DFT results

According to HISS, O vacancy decorated with 2 H atoms near the amorphous SiO2/amorphous InGaZnO4 interface (distance from interface 1 into the amorphous InGaZnO4: 0.8 Å) (remark: one site in one model; the passivant doesn't stay bonded at the defect; includes a wider rearrangement of the stack; an unsure charge correction; its depth differs with its charge; the same calculation in HSE06 missed its lab check) has a trap energy E_T − E_V for the +4/+2 transition, with respect to the a-InGaZnO4 valence band of 3.42 eV.